{"compound": "Co", "space_group": "P63/mmc", "system": "cleavage through a sheet of Cd on Co sites in the (0001) plane, 4.78 Cd per nm² or 1 per 4 primitive cells of the plane, neutral cell, cut between atomic planes 1.98 Å apart", "method": "DFT (PBEsol)", "remark": "not checked against measurements", "change in rigid work of separation per Cd atom relative to the pure crystal [eV]": -1.14, "critical cleavage stress σc for rigid separation [GPa]": 30.8, "peak traction change Δσ_max/σ_max,0 relative to the pure crystal [%]": -15.1}